DFT results

According to r2SCAN, Zn₄Sb₂O₉ in P3̄c1, trigonal has a largest principal effective mass of holes of 3.46 mₑ, a separation ΔE between the top valence band and the next lower band at the hole band edge of 0.17 eV, a minimum energy separation to the next conduction band for states near the CBM of 1.27 eV, a closest approach in energy of the top valence band to the next lower band around the VBM of 0.00 eV, an absolute CBM offset between spin channels of 0.00 eV and an energy separation between the VBM and the opposite-spin valence band edge of 0.00 eV.
According to r2SCAN, Ca₂SbI in I4₁/amd, tetragonal has a largest principal effective mass of holes of 1.39 mₑ, a separation ΔE between the top valence band and the next lower band at the hole band edge of 0.16 eV, a minimum energy separation to the next conduction band for states near the CBM of 0.00 eV, a closest approach in energy of the top valence band to the next lower band around the VBM of 0.00 eV and a largest r²SCAN effective mass of either carrier type along any direction of 1.39 mₑ.
At the r2SCAN level, SrPbMgS4 in I-4 shows a largest principal effective mass of holes of 3.29 mₑ, a separation ΔE between the top valence band and the next lower band at the hole band edge of 0.37 eV, a minimum vertical separation between the two lowest conduction bands near the CBM of 2.76 eV, a closest approach in energy of the top valence band to the next lower band around the VBM of 0.28 eV, an absolute CBM offset between spin channels of 0.00 eV and an energy separation between the VBM and the opposite-spin valence band edge of 0.00 eV.
According to r2SCAN+rVV10, GaGeSe in P6₃mc, hexagonal has a largest principal effective mass of holes of 0.42 mₑ, a separation ΔE between the top valence band and the next lower band at the hole band edge of 0.03 eV, a minimum energy separation to the next conduction band for states near the CBM of 0.53 eV, a closest approach in energy of the top valence band to the next lower band around the VBM of 0.00 eV, an absolute CBM offset between spin channels of 0.00 eV and an energy separation between the VBM and the opposite-spin valence band edge of 0.00 eV.
According to r2SCAN, CuFeSe₂ in I4̄2d, tetragonal has a largest principal effective mass of holes of 1.37 mₑ, a separation ΔE between the top valence band and the next lower band at the hole band edge of 0.09 eV, a minimum energy separation to the next conduction band for states near the CBM of 0.06 eV and a closest approach in energy of the top valence band to the next lower band around the VBM of 0.01 eV.
At the r2SCAN+rVV10 level, ZnSb₂O₄ in P4₂/mbc, tetragonal shows a largest principal effective mass of holes of 2.65 mₑ, a separation ΔE between the top valence band and the next lower band at the hole band edge of 0.11 eV, a minimum energy separation to the next conduction band for states near the CBM of 0.00 eV, a closest approach in energy of the top valence band to the next lower band around the VBM of 0.00 eV, an absolute CBM offset between spin channels of 0.00 eV and an energy separation between the VBM and the opposite-spin valence band edge of 0.00 eV.
At the r2SCAN level, AlAsO4 in Cmmm shows a largest principal effective mass of holes of 1.84 mₑ, a separation ΔE between the top valence band and the next lower band at the hole band edge of 0.77 eV, a minimum vertical separation between the two lowest conduction bands near the CBM of 3.55 eV and a closest approach in energy of the top valence band to the next lower band around the VBM of 0.72 eV.
At the r2SCAN+rVV10 level, chalcopyrite CdGeAs2 in I-42d shows a largest principal effective mass of holes of 0.35 mₑ, a separation ΔE between the top valence band and the next lower band at the hole band edge of 0.24 eV, a minimum energy separation to the next conduction band for states near the CBM of 1.16 eV, a closest approach in energy of the top valence band to the next lower band around the VBM of 0.15 eV and a max(⟨me*⟩, ⟨mh*⟩) of 0.17 mₑ. Experiment gives it a hole mass of 0.3 m_e (chalcopyrite, 300 K).
According to r2SCAN+rVV10, ZrGeTe₃Se in Pnma, orthorhombic has a largest principal effective mass of holes of 0.69 mₑ, a separation ΔE between the top valence band and the next lower band at the hole band edge of 0.26 eV, a minimum energy separation to the next conduction band for states near the CBM of 0.00 eV, a closest approach in energy of the top valence band to the next lower band around the VBM of 0.19 eV, an absolute CBM offset between spin channels of 0.00 eV and an energy separation between the VBM and the opposite-spin valence band edge of 0.00 eV.
According to a calculation of effective masses (r2SCAN on HSE06's structure, without spin-orbit coupling), K2MgTa2O7 in R-3m (remark: or more) has a largest principal effective mass of holes of 50 mₑ.
According to r2SCAN, Ba₂Mn₂OSe₂F₂ in I4/mmm, tetragonal (remark: or more) has a largest principal effective mass of holes of 50 mₑ.
At the r2SCAN+rVV10 level, Zr2Ir2SbAs in P-4m2 shows a largest principal effective mass of holes of 0.56 mₑ, a separation ΔE between the top valence band and the next lower band at the hole band edge of 0.00 eV, a minimum energy separation to the next conduction band for states near the CBM of 0.50 eV, a closest approach in energy of the top valence band to the next lower band around the VBM of 0.00 eV and a max(⟨me*⟩, ⟨mh*⟩) of 0.56 mₑ.